According to harmonic transition-state theory on RPBE//rev-vdW-DF2, the reaction Al(N(CH3)2)3* → Al(N(CH3)2)2* + N(CH3)2* on Al-terminated RuAl(100) precovered with 1.9 chd per nm² (1.61 nm² cell, chd: 1,3-cyclohexadiene) (remark: the layer rearranges into a higher form than its reference, and a lower one may exist; may be too fast, as any rise to the separated fragments isn't counted) has a log10 of the reaction probability per collision from the gas (300 °C, if the layer doesn't block it) of -24.9.

At the ωB97X-D3(BJ) level, gaseous TeCl(NHtBu)⁺ (doublet, cation of: (tert-butylamido)chlorotellurium) (remark: the ion is at best metastable) shows a Hirshfeld charge on the Te atom of 0.65 e, a Hirshfeld charge on the Cl atom of 0.01 e, a Hirshfeld charge on the tert-butylamido ligand of 0.34 e, a Hirshfeld spin population on the Te atom of 0.54, a Hirshfeld spin population on the Cl atom of 0.05 and a Hirshfeld spin population on the tert-butylamido ligand of 0.41.

At the r2SCAN molecular dynamics level, one impact of a neutral 5 eV Cl atom on freestanding monolayer h-BN (incident along the normal, aimed at a point 0.1 Å from the highest B atom, on a line that passes 0.10 Å from B at the top and 1.38 Å from N at the top, slab at 0 K) (remark: an atom too slow to escape was removed all the same; one trajectory, not a mean) shows a kinetic energy of the atoms that stay (at the run's end, after 210 fs) of 2.72 eV, a gain in potential energy (at the run's end, after 210 fs) of 1.77 eV and an energy carried off by the damping that stands for the surrounding solid (at the run's end, after 210 fs) of 0.30 eV.

According to HSE06, F on O's site in Si2N2O (Cmc21) (net spin 1 μB at charge 0 and 0 μB at charge -1, in a metastable form at charge 0) (remark: one charge is never the lowest (negative U); it has rearranged away from the named sites) has a transition level above valence band (0/-1) of 2.99 eV and a transition level below conduction band (0/-1) of 3.61 eV.

At the DD-PBE0 on HSE06 geometries level, Sr on Ga's site in wurtzite GaN (P63mc) (charge +1, spin 1, about Cs symmetry, nucleus: Ga with 4 N at 1.92 to 1.96 Å, 1.96 Å from the atom with the most spin, mean of 2 alike) (remark: the isotropic part lacks core polarization) shows an isotropic ⁶⁹Ga hyperfine coupling a of -44.6 MHz and an axial ⁶⁹Ga hyperfine coupling b (A∥ = a + 2b) of 0.89 MHz.

At the PBEsol on rescaled r2SCAN geometries level, one additional Br atom incorporated in an amorphous Ti₄₂Si₈N₅₀ matrix (in one cell, at the most stable site, with nearby atoms Ti 2.53, Ti 2.61, Ti 2.65, N 2.80, Ti 2.81 Å away, without zero-point energy) (remark: not checked against measurements; the glass itself settled at a site, which makes this unsure; a cell of the glass isn't fully settled; a most stable site has a host atom moved to another place, and a lower one may have been missed; a learned potential made the glass) shows a solution energy at the most stable site (per atom, from Br2 gas) of -1.56 eV.

According to PBE0-D3(BJ)/SMD//B3LYP-D4, Si-O bond cleavage in Si(OH)₃-OH by HF in aqueous solution (4 further explicit waters, etchant at 1 mol/L, associative path) (remark: this method missed its lab check; the change with temperature is unreliable) has a log10 of the Eyring rate per bond in s⁻¹ (80 °C, 1 mol/L of etchant) of 2.2.

According to r2SCAN, As on Si's site next to S on C's site in 4H-SiC (P63mc) (4H polytype, charge +1, on the Si site with 4 C at 1.89 to 1.90 Å and the C site with 4 Si at 1.88 to 1.90 Å, atom: C with 3 Si at 1.86 to 1.92 Å and 1 As at 1.92 Å, 1.9 Å from the defect) has a Bader charge of C (ground state) of -2.27 e and a change in the Bader charge of C (from the perfect crystal) of 0.46 e.